First-principles data

We ran r²SCAN on 4H-SiC (P63mc) doped with sulfur to 1.3×10²¹ cm⁻³ (2.78% of the silicon sites) (periodic array of neutral dopants, site beside 4 C (hexagonal), at the undoped r2SCAN lattice, site symmetry m) (remark: not checked against measurements; another form is close in energy, and other methods may prefer it) and found that its Δc/c upon cell relaxation is -0.016 %, its strain ⊥ c expected on cell optimisation is 0.176 %, its Δa/a per unit doping concentration is 0.83 Å^3 and its computed band gap change due to dopant-induced lattice strain alone is 0.010 eV.